DFT results

NbScSn [P6_3/mmc, no. 194]
functional: r2SCAN
E_form: -0.2 eV atom⁻¹

B2HoTc [Pnma, no. 62]
functional: a learned potential, Reuss's bound at 300 K, on a structure that the potential relaxed and DFT didn't
MLFF Reuss bound on the bulk modulus at T = 300 K: 194 GPa